[rVV10] PdFeZn2 in P4/mmm: density of states within about 0.2 eV of the Fermi level = 0.502 states/eV per atom, mean Fermi velocity = 4.573 10⁵ m/s, spin polarisation near the Fermi level = -49.36 %, largest spin moment on one atom = 2.310 μB
[DFT (r2SCAN)] In4NPAs2 in P-42m, 2 GPa (remark: doubtful): density of states within about 0.2 eV of the Fermi level = 0.035 states/eV per atom
[DFT (PBE)] InBSb2 in R3m, at 2 GPa (remark: doubtful): density of states within about 0.2 eV of the Fermi level = 0.429 states/eV per atom
[DFT (PBE)] ZnZr2NiIn in Cmmm, 10 GPa: density of states within about 0.2 eV of the Fermi level = 0.554 states/eV per atom
[DFT (PBE)] Na2V2O3S3 in R3m (remark: doubtful): density of states within about 0.2 eV of the Fermi level = 0.345 states/eV per atom
[DFT (PBE)] NiCu5 in R-3m: density of states within about 0.2 eV of the Fermi level = 0.516 states/eV per atom
[rVV10+SOC] HfNi2Si2 in I4/mmm, +1% biaxial strain in the (001) plane: density of states within about 0.2 eV of the Fermi level = 0.501 states/eV per atom
[DFT (r2SCAN)] fcc Pd: density of states within about 0.2 eV of the Fermi level = 2.066 states/eV per atom, mean Fermi velocity = 2.893 10⁵ m/s